Q: What does PBE0-D3(BJ) give for gaseous [Zr(SH)4]2?
A: The shortest Zr-S distance (centre to ligand) is 2.423 Å, the longest Zr-S distance (centre to ligand) is 2.869 Å, the intrinsic atomic orbital charge on the central Zr is 1.01 e, the Bader charge on the central Zr is 2.17 e and the distance between the two central atoms is 3.524 Å.